With vdW-DF3-opt2, we obtain for Ag1 Cu2 I4 (space group P-42m, tetragonal) a density of states within about 0.2 eV of the Fermi level of 0.768 states/eV per atom.